Q: What does DFT (r2SCAN) give for Er₃Zn₄Si₄ (space group C2/m, No. 12)?
A: The volume is 18.5 Å³/atom.